Simulation summary

Cl1 F1 Hf1 O6 P2 in P3m1 / MS2 (remark: doubtful: it includes the strain energy of another functional's geometry) / mixing enthalpy with respect to P3̄m1 HfP₂O₆F₂ and P3̄m1 HfP₂O₆Cl₂ -12.09 meV per atom